1. Zr2Ni (I4/mcm), (101) surface, 8.0 Å film: DFT-PBEsol surface energy γ 1.98 J m-2